gaseous GeHCl2⁺, singlet, cation of: dichlorogermyl radical by ωB97X-D3(BJ) -> Hirshfeld charge on the Ge atom 0.74 e, Hirshfeld charge on the H atom 0.07 e, Hirshfeld charge on each Cl atom 0.10 e
gaseous GeMe3(vinyl), name: trimethyl(vinyl)germane by ωB97X-D3(BJ) -> Hirshfeld charge on the Ge atom 0.40 e, Hirshfeld charge on each methyl ligand -0.10 e, Hirshfeld charge on the vinyl ligand -0.12 e